{"formula": "LaLuO3", "sg": "P3m1", "case": "+2% uniaxial strain along [0001], other dimensions held", "xc": "PBEsol", "average nearest-neighbour interatomic distance [Å]": 2.280, "shortest Lu–neighbor distance in the first coordination shell [Å]": 2.160, "maximum first-shell Lu–neighbour separation r_max [Å]": 2.195}
{"formula": "Ga4Al2N5P", "sg": "#156", "case": "+2.4% (0001) biaxial strain, out-of-plane dimension fixed", "xc": "PBE", "average nearest-neighbour interatomic distance [Å]": 1.995, "shortest P–neighbor distance in the first coordination shell [Å]": 2.244, "maximum first-shell P–neighbour separation r_max [Å]": 2.422}
{"formula": "CdZn4S4Se", "sg": "#160", "case": "+1.5% (0001) biaxial strain, out-of-plane dimension fixed", "xc": "PBEsol", "average nearest-neighbour interatomic distance [Å]": 2.368, "shortest S–neighbor distance in the first coordination shell [Å]": 2.326, "maximum first-shell S–neighbour separation r_max [Å]": 2.532}
{"formula": "minium (Pb3O4)", "case": "+2% [100] uniaxial strain, lateral dimensions fixed", "xc": "PBEsol", "average nearest-neighbour interatomic distance [Å]": 2.193, "shortest O–neighbor distance in the first coordination shell [Å]": 2.156, "maximum first-shell O–neighbour separation r_max [Å]": 2.349}
{"formula": "TiPtPd2Si4", "sg": "#6", "case": "under +6.75% shear between [010] and [001]", "xc": "PBE", "average nearest-neighbour interatomic distance [Å]": 2.480, "shortest Si–neighbor distance in the first coordination shell [Å]": 2.458, "maximum first-shell Si–neighbour separation r_max [Å]": 2.836}
{"formula": "Hf2Ti2VSi3", "sg": "Pm", "case": "+1.5% biaxial strain in the (010) plane, other dimensions held", "xc": "PBE", "average nearest-neighbour interatomic distance [Å]": 2.569, "shortest Hf–neighbor distance in the first coordination shell [Å]": 2.702, "maximum first-shell Hf–neighbour separation r_max [Å]": 2.944}
{"formula": "InN", "case": "+2.4% (0001) biaxial strain, out-of-plane dimension fixed", "xc": "PBE", "average nearest-neighbour interatomic distance [Å]": 2.219, "shortest In–neighbor distance in the first coordination shell [Å]": 2.219, "maximum first-shell In–neighbour separation r_max [Å]": 2.224}
{"formula": "Zn2SnGeO6", "sg": "#146", "case": "+3% (0001) biaxial strain, out-of-plane dimension fixed", "xc": "PBE", "average nearest-neighbour interatomic distance [Å]": 2.008, "shortest O–neighbor distance in the first coordination shell [Å]": 1.951, "maximum first-shell O–neighbour separation r_max [Å]": 2.382}
{"formula": "Y2ScAlN4", "sg": "#166", "case": "+1.5% (10-10) biaxial strain, out-of-plane dimension fixed", "xc": "PBE", "average nearest-neighbour interatomic distance [Å]": 2.286, "shortest Al–neighbor distance in the first coordination shell [Å]": 2.193, "maximum first-shell Al–neighbour separation r_max [Å]": 2.241}
{"formula": "Zn6S2Se3Te", "sg": "Cm", "case": "-3.6% uniaxial strain along [010], other dimensions held", "xc": "PBEsol", "average nearest-neighbour interatomic distance [Å]": 2.363, "shortest S–neighbor distance in the first coordination shell [Å]": 2.300, "maximum first-shell S–neighbour separation r_max [Å]": 2.321}
{"formula": "Co5Ag6Au", "sg": "P3m1", "case": "on the lattice of Co5Ag6Cu", "xc": "PBE", "average nearest-neighbour interatomic distance [Å]": 2.614, "⟨d_NN⟩ (Au site, 12-fold coordination) [Å]": 2.857}
{"formula": "V3Sb2", "sg": "#166", "case": "+2% (0001) biaxial strain, out-of-plane dimension fixed", "xc": "r2SCAN", "average nearest-neighbour interatomic distance [Å]": 2.663, "shortest V–neighbor distance in the first coordination shell [Å]": 2.585, "maximum first-shell V–neighbour separation r_max [Å]": 3.016}
{"formula": "SnGeTe2", "case": "sheet, +2% biaxial strain in its plane", "xc": "PBEsol", "average nearest-neighbour interatomic distance [Å]": 2.786, "distance between the outermost atomic planes [Å]": 2.991, "shortest Te–neighbor distance in the first coordination shell [Å]": 2.713, "maximum first-shell Te–neighbour separation r_max [Å]": 3.270}
{"formula": "W2ZrS3Se3", "case": "2D form", "xc": "PBE", "average nearest-neighbour interatomic distance [Å]": 2.497, "distance between the outermost atomic planes [Å]": 3.441, "a-axis lattice constant [Å]": 3.368, "lattice parameter b [Å]": 17.59, "⟨d_NN⟩ (Zr site, 6-fold coordination) [Å]": 2.581}
{"formula": "Al4P3Sb", "sg": "#8", "case": "under +3.6% shear between [010] and [001]", "xc": "r2SCAN", "average nearest-neighbour interatomic distance [Å]": 2.397, "shortest Sb–neighbor distance in the first coordination shell [Å]": 2.569, "maximum first-shell Sb–neighbour separation r_max [Å]": 2.631}
{"formula": "InGaSe2", "sg": "#186", "case": "-1.5% (0001) biaxial strain, out-of-plane dimension fixed", "xc": "PBE+D3(BJ)", "average nearest-neighbour interatomic distance [Å]": 2.555, "shortest Ga–neighbor distance in the first coordination shell [Å]": 2.498, "maximum first-shell Ga–neighbour separation r_max [Å]": 2.608}
{"formula": "NbWO4", "sg": "#119", "case": "+2.4% (001) biaxial strain, out-of-plane dimension fixed", "xc": "r2SCAN", "average nearest-neighbour interatomic distance [Å]": 2.041, "shortest Nb–neighbor distance in the first coordination shell [Å]": 2.041, "maximum first-shell Nb–neighbour separation r_max [Å]": 2.134}
{"formula": "GeSSe", "case": "2D form", "xc": "PBE", "average nearest-neighbour interatomic distance [Å]": 2.475, "distance between the outermost atomic planes [Å]": 3.124, "a-axis lattice constant [Å]": 3.534, "lattice parameter b [Å]": 18.35, "⟨d_NN⟩ (Ge site, 6-fold coordination) [Å]": 2.507}
{"formula": "Sn3Ge6Si", "sg": "R3m", "case": "+1% biaxial strain in the (0001) plane, other dimensions held", "xc": "PBEsol", "average nearest-neighbour interatomic distance [Å]": 2.530, "shortest Si–neighbor distance in the first coordination shell [Å]": 2.411, "maximum first-shell Si–neighbour separation r_max [Å]": 2.595}
{"formula": "SnSSe", "case": "sheet", "xc": "PBE", "average nearest-neighbour interatomic distance [Å]": 2.650, "distance between the outermost atomic planes [Å]": 3.257, "a-axis lattice constant [Å]": 3.788, "lattice parameter b [Å]": 6.543, "⟨d_NN⟩ (Sn site, 6-fold coordination) [Å]": 2.672}
{"formula": "Ba3B2As4", "sg": "#19", "case": "+2% (010) biaxial strain, out-of-plane dimension fixed", "xc": "PBEsol", "average nearest-neighbour interatomic distance [Å]": 2.313, "shortest As–neighbor distance in the first coordination shell [Å]": 1.864, "maximum first-shell As–neighbour separation r_max [Å]": 1.876}
{"formula": "ScB2N3", "sg": "#156", "case": "fixed AlB2N3 cell", "xc": "PBEsol", "average nearest-neighbour interatomic distance [Å]": 1.567, "⟨d_NN⟩ (Sc site, 4-fold coordination) [Å]": 1.900}
{"formula": "VSSe", "case": "2D form", "xc": "PBEsol", "average nearest-neighbour interatomic distance [Å]": 2.375, "distance between the outermost atomic planes [Å]": 3.062, "a-axis lattice constant [Å]": 3.200, "⟨d_NN⟩ (V site, 6-fold coordination) [Å]": 2.401}
{"formula": "Ag3Cu3Sn2", "sg": "#25", "case": "under +3% shear between [010] and [001]", "xc": "PBE", "average nearest-neighbour interatomic distance [Å]": 2.788, "shortest Sn–neighbor distance in the first coordination shell [Å]": 2.807, "maximum first-shell Sn–neighbour separation r_max [Å]": 3.093}
{"formula": "TiRu", "sg": "#221", "case": "fixed HfRu cell", "xc": "PBEsol", "average nearest-neighbour interatomic distance [Å]": 2.777, "⟨d_NN⟩ (Ti site, 8-fold coordination) [Å]": 2.777}
{"formula": "YLuAl2O6", "sg": "#121", "case": "fixed LaLuAl2O6 cell", "xc": "r2SCAN", "average nearest-neighbour interatomic distance [Å]": 1.987, "⟨d_NN⟩ (Y site, 12-fold coordination) [Å]": 2.654}
{"formula": "Fe6Co5Ni", "sg": "#47", "case": "under +4.5% shear between [010] and [100]", "xc": "PBEsol", "average nearest-neighbour interatomic distance [Å]": 2.384, "shortest Co–neighbor distance in the first coordination shell [Å]": 2.379, "maximum first-shell Co–neighbour separation r_max [Å]": 2.466}
{"formula": "RuNiAl2", "sg": "#99", "case": "+1.5% [001] uniaxial strain, lateral dimensions fixed", "xc": "PBE", "average nearest-neighbour interatomic distance [Å]": 2.554, "shortest Ru–neighbor distance in the first coordination shell [Å]": 2.548, "maximum first-shell Ru–neighbour separation r_max [Å]": 3.094}
{"formula": "ScGe2GaTe5", "sg": "#156", "case": "fixed ScGe2SbTe5 cell", "xc": "rev-vdW-DF2", "average nearest-neighbour interatomic distance [Å]": 2.882, "⟨d_NN⟩ (Ga site, 6-fold coordination) [Å]": 3.004}
{"formula": "rutile IrO2", "case": "-2.4% [100] uniaxial strain, lateral dimensions fixed", "xc": "PBE", "average nearest-neighbour interatomic distance [Å]": 1.962, "shortest O–neighbor distance in the first coordination shell [Å]": 1.962, "maximum first-shell O–neighbour separation r_max [Å]": 2.002}
{"formula": "SnSi5C4Ge2", "sg": "#8", "case": "+2.25% (010) biaxial strain, out-of-plane dimension fixed", "xc": "r2SCAN", "average nearest-neighbour interatomic distance [Å]": 2.052, "shortest Si–neighbor distance in the first coordination shell [Å]": 1.884, "maximum first-shell Si–neighbour separation r_max [Å]": 2.306}
{"formula": "PbSiO3", "sg": "R32", "xc": "PBE", "average nearest-neighbour interatomic distance [Å]": 1.965, "a-axis lattice constant [Å]": 5.575, "lattice parameter c [Å]": 13.46, "⟨d_NN⟩ (Si site, 6-fold coordination) [Å]": 1.881}